We ran DFT (PBEsol) on a (110)-oriented film of CuCo2Ti3 (≈8 Å thick, Co → Ir substitution at the outermost Co sites) and found that its vacuum work function is 4.19 eV. We ran hybrid DFT (HSE06) on HgS (P42/mnm) (remark: doubtful: it includes the strain energy of another functional's geometry) and found that its heat of formation is -0.22 eV/atom. Measurements on HgS (α (cinnabar), P3121) find a formation enthalpy of -58.2 kJ/mol (298 K). We ran DFT (r2SCAN) on an Al-for-Zn substitution (12-fold site) in Zn3Zr3N (#227) (1 out of 12) and found that its lattice parameter a is 12.10 Å, its average distance from the impurity site to the 12 nearest atoms is 2.851 Å and its volume change per atom is 0.381 %. When a neutral V vacancy (site 2 of 2) in V5RuSi2 (P-4m2) (32-atom cell) is calculated with v2-sregTM, the electronic DOS in a window of about ±0.4 eV centered on the Fermi energy is 0.702 states/eV per atom. We ran DFT (r2SCAN) on Mn2Co3PtNi2 (Cmmm) and found that its polycrystalline longitudinal sound velocity is 5.034 km/s, its isotropic aggregate VS is 2.590 km/s and its Debye temperature derived from elastic moduli is 375.1 K. We ran DFT (LDA) on NiHf2C (#63) (remark: doubtful: it includes the strain energy of another functional's geometry) and found that its heat of formation is -0.74 eV/atom. We ran WC on a neutral As vacancy in Cs2AgAs (Cmcm) (32-atom cell, from the pure elements) (remark: doubtful: it includes the strain energy of another functional's geometry) and found that its ΔEf is 3.15 eV. We ran HISS on Ni2Y7Se2 (#44) and found that its theoretical band gap is 0.00 eV. We ran PET-OMat-S (machine-learned potential) on a neutral vacant Al site (site 3 of 4) in Al8Mg3Ca (#156) (relative to the pure elements, supercell of 36 atoms) and found that its ΔEf is 0.90 eV. We ran PET-MAD-S 1.6 (machine-learned potential) on Ag5Se4 (#87) and found that its heat of formation is -0.03 eV/atom. When Gd2Hf2O7 (gadolinium hafnate) (#227) is calculated with DFT (PBEsol), the largest single-site spin moment (m_max) is 6.855 Bohr magnetons. We ran PET-OMat-S (machine-learned potential) on a neutral vacant Ta site in CoTaSi (#62) (relative to the pure elements, supercell of 24 atoms) and found that its ΔEf is 3.09 eV.